First-principles data

Crystal  Symmetry  Case  Method  γ_surf [J/m2]
Na2O2  P-62m  (11-20) surface  r²SCAN+rVV10  0.72